Task: estimate the DFT (r2SCAN) result for P2Ru2Y [I4/mmm, #139].
Answer: bulk resistivity at room temperature 21.0 uOhm cm

Q: What does DFT (r2SCAN) give for AlCu2Ti [Fm-3m, #225]?
A: The bulk resistivity at room temperature is 15.0 uOhm cm.

Task: estimate the DFT (r2SCAN) result for B4NiY [I4/mmm, #139].
Answer: bulk resistivity at room temperature 33.0 uOhm cm

Task: estimate the DFT (r2SCAN) result for RuSiTb [Pnma, #62].
Answer: bulk resistivity at room temperature 76.0 uOhm cm